First-principles data

## clean, distorted cubic TaN(100) surface, surface Ta atom (bonded to 5 N, and to F of the adsorbate; 0.7 Å below the adsorbate-free surface's top heavy atom; one of 3 alike) beside intact adsorbed SiF4, coverage 0.65 per nm²
r²SCAN+rVV10 results
remark: the thin slab distorts; the surface is metastable, as it has a lower form; partly dissociated, with a bond stretched by over 18%
smallest bond length d(Ta–N): 2.17 Å
Ta-N bond length (max): 2.34 Å
bond length between surface Ta and adsorbate F: 2.12 Å